Calculated properties

optB88-vdW gives CdSnCl6 (R-3) an elastic constant C13 of 24.74 GPa, an elastic constant C33 of 55.76 GPa, an elastic constant C44 of 16.48 GPa, a Poisson's ratio (Hill average) of 0.308, a longitudinal speed of sound in a polycrystal of 3.819 km/s and a transverse speed of sound in a polycrystal of 2.013 km/s.
r2SCAN gives TiRh (P4/mmm) an elastic constant C13 of 172.7 GPa, an elastic constant C33 of 276.8 GPa, an elastic constant C44 of 48.85 GPa, a Poisson's ratio (Hill average) of 0.381, a longitudinal speed of sound in a polycrystal of 5.704 km/s and a transverse speed of sound in a polycrystal of 2.503 km/s.
r2SCAN predicts that tetragonal CrCu2Ni5 (I4/mmm) has an elastic constant C13 of 158.0 GPa, an elastic constant C33 of 263.8 GPa, an elastic constant C44 of 133.3 GPa, a largest spin moment on one atom of 2.393 μB, a Poisson's ratio (Hill average) of 0.296 and a longitudinal speed of sound in a polycrystal of 5.938 km/s.
r2SCAN gives tetragonal Fe5Mn2Zn (I4/mmm) (remark: doubtful: it relaxed to a cell whose proportions differ from the given one's by over 8%) an elastic constant C13 of 119.1 GPa, an elastic constant C33 of 143.9 GPa, an elastic constant C44 of 123.4 GPa, a largest spin moment on one atom of 3.540 μB, a Poisson's ratio (Hill average) of 0.309 and a longitudinal speed of sound in a polycrystal of 5.272 km/s.
SOGGA predicts that trigonal Al4As5In2P (P3m1) has an elastic constant C13 of 38.04 GPa, an elastic constant C33 of 139.8 GPa, an elastic constant C44 of 26.67 GPa, a Poisson's ratio (Hill average) of 0.295, a Vickers hardness (empirical estimate) of 4.990 GPa and a longitudinal speed of sound in a polycrystal of 5.142 km/s.
LDA predicts that trigonal CsPdRbSi2 (P3m1) has an elastic constant C13 of 3.55 GPa, an elastic constant C33 of 174.1 GPa, an elastic constant C44 of 1.28 GPa and a Poisson's ratio (Hill average) of 0.332.
HSE12s gives MgScS2 (R-3m) an elastic constant C13 of 57.95 GPa, an elastic constant C33 of 162.4 GPa, an elastic constant C44 of 67.43 GPa, a Poisson's ratio (Hill average) of 0.236, a longitudinal speed of sound in a polycrystal of 7.395 km/s and a transverse speed of sound in a polycrystal of 4.347 km/s.
r2SCAN gives trigonal InO3Si (P-31m) an elastic constant C13 of 79.23 GPa, an elastic constant C33 of 187.1 GPa, an elastic constant C44 of 44.27 GPa, a Poisson's ratio (Hill average) of 0.305, a longitudinal speed of sound in a polycrystal of 6.741 km/s and a transverse speed of sound in a polycrystal of 3.570 km/s.
r2SCAN predicts that Ga3Al3P4As2 (P3m1) has an elastic constant C13 of 39.41 GPa, an elastic constant C33 of 172.8 GPa, an elastic constant C44 of 45.48 GPa, a Poisson's ratio (Hill average) of 0.244, a Vickers hardness (empirical estimate) of 7.791 GPa and a longitudinal speed of sound in a polycrystal of 6.431 km/s.
r2SCAN gives tetragonal magnesium scandium selenide (I-4) an elastic constant C13 of 21.51 GPa, an elastic constant C33 of 35.08 GPa, an elastic constant C44 of 13.76 GPa, a Poisson's ratio (Hill average) of 0.329, a longitudinal speed of sound in a polycrystal of 3.316 km/s and a transverse speed of sound in a polycrystal of 1.673 km/s.
PBEsol gives Cr2AlN (P63/mmc) an elastic constant C13 of 157.6 GPa, an elastic constant C33 of 393.8 GPa, an elastic constant C44 of 88.62 GPa, a largest spin moment on one atom of 0.245 μB, a Poisson's ratio (Hill average) of 0.283 and a longitudinal speed of sound in a polycrystal of 7.526 km/s.
PBEsol gives SrLa2S2F4 (I4/mmm) an elastic constant C13 of 66.56 GPa, an elastic constant C33 of 142.1 GPa, an elastic constant C44 of 48.12 GPa, a Poisson's ratio (Hill average) of 0.284, a longitudinal speed of sound in a polycrystal of 5.428 km/s and a transverse speed of sound in a polycrystal of 2.982 km/s.
r2SCAN gives Sc2SbS (R-3m) (on the lattice of Sc2BiS) an elastic constant C13 of 50.21 GPa, an elastic constant C33 of 134.3 GPa, an elastic constant C44 of 61.37 GPa, a Poisson's ratio (Hill average) of 0.225, a longitudinal speed of sound in a polycrystal of 5.490 km/s and a transverse speed of sound in a polycrystal of 3.270 km/s.
PBEsol gives rhombohedral O8SbV3Zn2 (R-3m) (remark: not the ground state) an elastic constant C13 of 128.7 GPa, an elastic constant C33 of 312.7 GPa, an elastic constant C44 of 57.36 GPa, a largest spin moment on one atom of 1.577 μB, a Poisson's ratio (Hill average) of 0.333 and a longitudinal speed of sound in a polycrystal of 6.383 km/s.
PBEsol gives Ni2FeGaN (P4/mmm) an elastic constant C13 of 130.1 GPa, an elastic constant C33 of 405.6 GPa, an elastic constant C44 of 76.68 GPa, a largest spin moment on one atom of 1.730 μB, a Poisson's ratio (Hill average) of 0.318 and a longitudinal speed of sound in a polycrystal of 6.419 km/s.
PBEsol predicts that tetragonal AlCd2NaTe4 (I-42m) has an elastic constant C13 of 29.44 GPa, an elastic constant C33 of 35.49 GPa, an elastic constant C44 of 13.58 GPa, a Poisson's ratio (Hill average) of 0.369, a longitudinal speed of sound in a polycrystal of 3.114 km/s and a transverse speed of sound in a polycrystal of 1.419 km/s.
PBEsol gives L11 PtCu (R-3m) an elastic constant C13 of 144.5 GPa, an elastic constant C33 of 362.3 GPa, an elastic constant C44 of 62.15 GPa, a Poisson's ratio (Hill average) of 0.328, a longitudinal speed of sound in a polycrystal of 4.676 km/s and a transverse speed of sound in a polycrystal of 2.367 km/s.
PBEsol predicts that tetragonal Co2Ni5Sn (I4/mmm) has an elastic constant C13 of 169.2 GPa, an elastic constant C33 of 272.1 GPa, an elastic constant C44 of 113.3 GPa, a largest spin moment on one atom of 1.717 μB, a Poisson's ratio (Hill average) of 0.313 and a longitudinal speed of sound in a polycrystal of 5.776 km/s.
PBEsol gives tetragonal CaFe2O5Y (P4/mmm) an elastic constant C13 of 61.52 GPa, an elastic constant C33 of 147.1 GPa, an elastic constant C44 of 44.72 GPa, a largest spin moment on one atom of 2.682 μB, a Poisson's ratio (Hill average) of 0.289 and a longitudinal speed of sound in a polycrystal of 6.364 km/s.
LDA gives tetragonal CoInRe (I4mm) an elastic constant C13 of 162.8 GPa, an elastic constant C33 of 276.2 GPa, an elastic constant C44 of 67.08 GPa, a largest spin moment on one atom of 0.000 μB, a Poisson's ratio (Hill average) of 0.346 and a longitudinal speed of sound in a polycrystal of 4.679 km/s.
r2SCAN predicts that tetragonal As3FeLa2Rh4 (P-4m2) has an elastic constant C13 of 119.0 GPa, an elastic constant C33 of 220.5 GPa, an elastic constant C44 of 69.28 GPa, a largest spin moment on one atom of 3.062 μB, a Poisson's ratio (Hill average) of 0.325 and a longitudinal speed of sound in a polycrystal of 5.009 km/s.
r2SCAN predicts that tetragonal BaClLuTe2 (P4/mmm) has an elastic constant C13 of 13.97 GPa, an elastic constant C33 of 107.5 GPa, an elastic constant C44 of 15.89 GPa, a Poisson's ratio (Hill average) of 0.266, a longitudinal speed of sound in a polycrystal of 3.641 km/s and a transverse speed of sound in a polycrystal of 2.055 km/s.
PBEsol predicts that Pb4MgS5 (I4) has an elastic constant C13 of 17.90 GPa, an elastic constant C33 of 119.2 GPa, an elastic constant C44 of 17.07 GPa, a Poisson's ratio (Hill average) of 0.277, a longitudinal speed of sound in a polycrystal of 3.699 km/s and a transverse speed of sound in a polycrystal of 2.053 km/s.
PBEsol gives tetragonal CFe2RuZn (P4/mmm) an elastic constant C13 of 113.4 GPa, an elastic constant C33 of 534.2 GPa, an elastic constant C44 of 88.04 GPa, a largest spin moment on one atom of 1.877 μB, a magnetocrystalline anisotropy (positive for an easy axis) of 0.239 meV/atom and a magnetocrystalline anisotropy per volume (positive for an easy axis) of 3.407 MJ/m³.
PBEsol predicts that rhombohedral GeNaP (R3m) has an elastic constant C13 of 15.81 GPa, an elastic constant C33 of 66.10 GPa, an elastic constant C44 of 15.89 GPa, a Poisson's ratio (Hill average) of 0.234, a longitudinal speed of sound in a polycrystal of 4.927 km/s and a transverse speed of sound in a polycrystal of 2.903 km/s.
PBEsol predicts that tetragonal Fe5Mn4Zr (P4/mmm) (at 6 GPa) has an elastic constant C13 of 217.1 GPa, an elastic constant C33 of 337.7 GPa, an elastic constant C44 of 110.3 GPa, a largest spin moment on one atom of 1.798 μB, a Poisson's ratio (Hill average) of 0.352 and a longitudinal speed of sound in a polycrystal of 6.471 km/s.
r2SCAN predicts that tetragonal AsBrCa3Cl2 (P4/mmm) has an elastic constant C13 of 13.34 GPa, an elastic constant C33 of 99.24 GPa, an elastic constant C44 of 20.91 GPa, a Poisson's ratio (Hill average) of 0.224, a longitudinal speed of sound in a polycrystal of 5.122 km/s and a transverse speed of sound in a polycrystal of 3.054 km/s.
LDA predicts that tetragonal Br3CsLi2 (P-4m2) has an elastic constant C13 of 19.91 GPa, an elastic constant C33 of 29.13 GPa, an elastic constant C44 of 12.92 GPa, a Poisson's ratio (Hill average) of 0.319, a longitudinal speed of sound in a polycrystal of 3.024 km/s and a transverse speed of sound in a polycrystal of 1.560 km/s.
PBEsol gives tetragonal AlMgNi2 (P4/mmm) an elastic constant C13 of 110.5 GPa, an elastic constant C33 of 134.6 GPa, an elastic constant C44 of 99.03 GPa, a Poisson's ratio (Hill average) of 0.310, a longitudinal speed of sound in a polycrystal of 5.918 km/s and a transverse speed of sound in a polycrystal of 3.105 km/s.
PBEsol predicts that Fe2PtCo2NiGa2 (P-4m2) has an elastic constant C13 of 182.6 GPa, an elastic constant C33 of 275.3 GPa, an elastic constant C44 of 107.0 GPa, a largest spin moment on one atom of 2.754 μB, a Poisson's ratio (Hill average) of 0.327 and a longitudinal speed of sound in a polycrystal of 5.421 km/s.
PBEsol predicts that trigonal ordered Mg0.5Cd0.5S0.25Se0.75 (P3m1) has an elastic constant C13 of 38.07 GPa, an elastic constant C33 of 78.71 GPa, an elastic constant C44 of 13.67 GPa, a Poisson's ratio (Hill average) of 0.366, a longitudinal speed of sound in a polycrystal of 4.113 km/s and a transverse speed of sound in a polycrystal of 1.888 km/s.
PBEsol gives tetragonal AlMnPd6 (P4/mmm) an elastic constant C13 of 162.8 GPa, an elastic constant C33 of 236.2 GPa, an elastic constant C44 of 94.24 GPa, a largest spin moment on one atom of 3.794 μB, a Poisson's ratio (Hill average) of 0.351 and a longitudinal speed of sound in a polycrystal of 5.079 km/s.